{"compound": "K2Ag2CaCl6", "space_group": "C2/m", "method": "r2SCAN+rVV10", "dNN(Ag–Cl) [Å]": 2.44, "dNN(Ca–Cl) [Å]": 2.72, "dNN(K–Cl) [Å]": 3.07}